formula; case; theory; remark; segregation energy at the most favorable site relative to the corresponding bulk MoSi2 site, negative if segregating [eV]
C11b MoSi2 bicrystal with Cl-for-Mo substitution at its (112)[1-10] symmetric tilt boundary; 1.22 solute atoms per nm²; RPBE; not checked against measurements; -1.96